Formula  System  Functional  Remark  Result
α-cristobalite SiO2(101) with 4.9 single silanols per nm²  reaction O-AlMe(OiPr)* + OH → O-Al(OiPr)(CH2)* + H2O (hydrogen abstraction by a radical; following O-H* + AlMe2(OiPr) → O-AlMe(OiPr)* + CH4; the grafted Al is bonded to one O and one OH of the surface), 1.63 nm² cell  r²SCAN+rVV10  not checked against measurements; no saddle was found  forward energy barrier from the beginning of the minimum-energy path 0.00 eV; overall kinetic barrier (largest E_later − E_earlier over all pairs of states, counting desorption) 0.97 eV
hydroxylated (0001) surface of hexagonal La₂O₃ with 10.0 OH groups per nm²  reaction O-H* + InMe3 → O-InMe2* + CH4 (first ligand exchange), lateral cell area of 1.20 nm²  r²SCAN+rVV10  this method missed its lab check on barriers  barrier height referenced to the adsorbed state 0.71 eV; relative energy of the transition state (zero = separated reactants) -0.89 eV
α-AlF3(01-12) with one added AlF3 unit  ligand transfer F* + Zn(CH3)2 → CH3* + ZnF(CH3), which hands CH3 to the added Al atom (originally bonded to 5 F), 1.92 nm² cell  RPBE//r²SCAN+rVV10  r2SCAN+rVV10 missed its lab check on barriers  E(TS) − E(adsorbed state) 0.55 eV; apparent activation barrier relative to the separated reactants 0.91 eV; E_TS − E_products(ads) 1.07 eV
pristine InP(110)  reaction As(CH3)3(g) → As(CH3)2* + CH3* (dissociative adsorption; As(CH3)2 goes to the P atom and CH3 to the In atom) at two bonded surface atoms (bare In and bare P), lateral cell size 1.47 nm²  r²SCAN+rVV10  this method missed its lab check on barriers; a higher saddle may lie on the way; a lower path may exist  E_act (adsorbed reactants → TS) 2.61 eV; transition state energy E_TS referenced to the non-interacting reactants 1.43 eV; E_a (reverse) 2.49 eV
clean InAs(111)B-(2×2) surface  reaction H2O(g) → OH* + H* (dissociative adsorption) at two atoms of one trimer (bare As and bare As), lateral cell area of 1.92 nm²  RPBE//r²SCAN+rVV10  r2SCAN+rVV10 missed its lab check on barriers  barrier height referenced to the adsorbed state 1.35 eV; relative energy of the transition state (zero = separated reactants) 1.45 eV; energy barrier of the reverse step 0.62 eV; overall activation energy, largest rise from any state to a later one 1.45 eV
β-Si3N4(0001) with 6.0 OH and 6.0 NH per nm²  etch step (*N)2(*NH)Si(OH) + H2O(g) + H2O(g) → (*N)2Si(OH)2···*NH2 + H2O(g) (H2O adding across the Si-N back bond (to *NH), with a second H2O as the proton's relay), 1.50 nm² cell  HSE06-D3(BJ)//r²SCAN+rVV10 with a ωB97M-V cluster correction  r2SCAN+rVV10 missed its lab check on barriers; a higher saddle may lie on the way; the surface is metastable, as it has a lower form  E_act (adsorbed reactants → TS) 3.07 eV; transition state energy E_TS referenced to the free reactants 1.90 eV; transition-state energy relative to the adsorbed products 1.36 eV
H/Ge(110) at a coverage of one H on every top-layer Ge atom  etch step Br2(g) → Br (on a further Ge and a further Ge) + Br (on a further H), with the surface's Ge-Ge and Ge-H parted, which frees HBr (the first reaction of Br2 near the Ge-Ge back bond of (*Ge)(*GeH)2GeH), 1.36 nm² slab model  r²SCAN+rVV10  this method missed its lab check on barriers; another bond may react more easily  E_act (adsorbed reactants → TS) 0.70 eV; transition state energy E_TS referenced to the free reactants 0.33 eV; E_a (reverse) 0.79 eV
clean (110) surface of InSb  reaction GaCl3(g) → GaCl2* + Cl* (dissociative adsorption; GaCl2 goes to the Sb atom and Cl to the In atom) at two bonded surface atoms (bare In and bare Sb), lateral cell area of 1.80 nm²  ωB97M-V//r²SCAN+rVV10  r2SCAN+rVV10 missed its lab check on barriers  barrier height referenced to the adsorbed state 0.81 eV; relative energy of the transition state (zero = separated reactants) -1.26 eV; energy barrier of the reverse step 0.43 eV
Si(111):H with one H per top Si  etch step F2(g) → F (on a further Si) + F (on the site's own Si), with the surface's Si-Si (the named bond) and Si-Si parted, and Si-H formed (the first reaction of F2 near the Si-Si back bond of (*Si)2SiF2; once the site has reacted with 1 HF), A = 1.15 nm² per surface cell  r²SCAN+rVV10  this method missed its lab check on barriers; another bond may react more easily; no saddle was found  activation energy referenced to the starting configuration of the path 0.00 eV
hydroxylated α-Al₂O₃(0001) slab carrying 15.3 bridging OH groups per square nanometre  reaction O-H* + (O)2GaEt* → (O)3Ga* + C2H6 (later ligand exchange; following O-H* + GaEt3 → O-GaEt2* + C2H6 and then O-H* + O-GaEt2* → (O)2GaEt* + C2H6; the grafted Ga is bonded to two O and one OH of the surface), lateral cell size 1.37 nm²  RPBE//r²SCAN+rVV10  r2SCAN+rVV10 missed its lab check on barriers  activation energy 1.65 eV; transition-state energy relative to the adsorbed products 1.37 eV
2×1-reconstructed Si(001) with rebonded SB steps, otherwise H-terminated  reaction Br* + H* → HBr(g) (recombinative desorption) at two neighbouring rebonded atoms at a step's foot (Si-Br and Ge-H), lateral cell area of 4.73 nm²  HSE06-D3(BJ)//r²SCAN+rVV10  r2SCAN+rVV10 missed its lab check on barriers; a lower path may exist; no saddle was found  activation energy 2.98 eV
pristine MgO(100)  etch step SF4(g) → F (on 1 Mg) + SF3 (on 2 Mg and 1 O), with the surface's Mg-O parted (SF4 breaking its S-F bond), 1.41 nm² slab model  r²SCAN+rVV10  not checked against measurements; a barrierless path may exist; the path starts from an adduct; the saddle covers only a later part of the step  E_act (adsorbed reactants → TS) 0.60 eV; transition state energy E_TS referenced to the free reactants -0.88 eV
monolayer MoSe2  etch step ClF3(g) → ClF2 (near the surface, with no covalent bond to it) + F (on 1 Se), where the ClF2 is held as an anion (ClF3 breaking its Cl-F bond), 1.51 nm² slab model  RPBE//r²SCAN+rVV10  not checked against measurements  E_act (adsorbed reactants → TS) 0.04 eV; transition state energy E_TS referenced to the free reactants 0.03 eV; E_a (reverse) 0.41 eV
fluorinated monoclinic ZrO2(-111), with 18.0 F per nm²  ligand transfer F* + NbCl5 → Cl* + NbFCl4, which hands Cl to a top Zr atom (originally bonded to 5 F and 3 O), 1.33 nm² cell  r²SCAN+rVV10  this method missed its lab check on barriers; a higher saddle may lie on the way; the starting site has a lower form; the surface is metastable, as it has a lower form  E(TS) − E(adsorbed state) 0.51 eV; apparent activation barrier relative to the separated reactants -0.30 eV; E_TS − E_products(ads) 0.02 eV
Ta(110) with 0.8 Cl per nm² on its terrace  etch step *Ta + *Cl → TaCl(g) (the Ta is an adatom, and takes Cl from the terrace), 1.23 nm² cell  rev-vdW-DF2//r²SCAN+rVV10  not checked against measurements; a higher saddle may lie on the way; its electronic state is in doubt  activation energy 0.69 eV
a-Si₄O₅N₂  reaction Si-N + HCl → Si-Cl + H-N of one molecule with one Si-N bond, one site chosen for a low-lying TS, d(Si–N) = 1.62 Å, ∠Si–N–Si = 142°, 4 N on the attacked Si, 2 Si on the leaving N  r²SCAN+rVV10  barely checked against measurements; a learned potential made the glass; probably about 0.2 eV too low, to judge by coupled cluster on molecules; next to no barrier is left with zero-point energy; the attacked bond doesn't fully break  E_act with respect to the molecule's most favorable state next to the bond 0.04 eV
bare amorphous HfO2  ligand transfer O* + MoF6 → O-MoF5* + F*, which hands F to a top Hf atom (originally bonded to 5 O), 1.19 nm² cell  rev-vdW-DF2//r²SCAN+rVV10  not checked against measurements; a barrierless path may exist; a higher saddle may lie on the way; one patch of a glass that a learned potential made; the saddle may be that of another motion  E(TS) − E(adsorbed state) -0.02 eV; apparent activation barrier relative to the separated reactants -2.41 eV; E_b,rev 0.46 eV; overall energy barrier (largest energy rise from any state to any later state) 0.00 eV
amorphous InGaZnO4  reaction In-O + H2 → In-H + H-O of one molecule with one In-O bond, at the bond with the lowest transition state found  rev-vdW-DF2 on r²SCAN+rVV10 geometries  barely checked against measurements; a learned potential made the glass; probably about 0.2 eV too low, to judge by coupled cluster on molecules; the search is unsure in glasses with a metal; reducing the cations instead may be far more favourable  E_act with respect to the molecule's most favorable state next to the bond 0.18 eV
otherwise clean AlAs(001)-c(4×4)β  reaction C2H5* → H* + C2H4(g) (β-hydride elimination; the group's β H atom goes to the As atom that bore the alkyl) at the two atoms of one dimer (As-C2H5 and bare As), central dimer of the block, 1.28 nm² surface cell  rev-vdW-DF2//r²SCAN+rVV10  not checked against measurements; other bonds change too; the surface rearranged as it relaxed  ΔE‡ (largest minimum-to-saddle-point energy rise) 1.74 eV; barrier for the back reaction of the adsorbed products 0.50 eV
H-covered 3C-SiC(001)(2×1)  reaction SiH3(g) + H* → SiH4(g) (abstraction by a radical) at a surface Si atom, lateral cell area of 1.52 nm²  rev-vdW-DF2//r²SCAN+rVV10  r2SCAN+rVV10 missed its lab check on barriers; a barrierless path may exist  barrier height referenced to the adsorbed state 0.13 eV; relative energy of the transition state (zero = separated reactants) -0.13 eV; barrier for the back reaction of the adsorbed products 0.32 eV; overall kinetic barrier for reaction and desorption (largest cumulative climb between any state and a later one) 0.14 eV
fluorinated anatase TiO₂(001) (F_term = 4.7 nm⁻²)  etch step HF(g) → F (on 1 Ti) + H (on 1 O), with the surface's Ti-F formed (HF splitting its H-F bond, starting over Ti and O), A = 1.28 nm² per surface cell  rev-vdW-DF2//r²SCAN+rVV10  not checked against measurements  E(TS) − E(adsorbed state) 0.06 eV; apparent activation barrier relative to the separated reactants -0.17 eV; E_b,rev 0.48 eV; overall energy barrier (largest energy rise from any state to any later state) 0.06 eV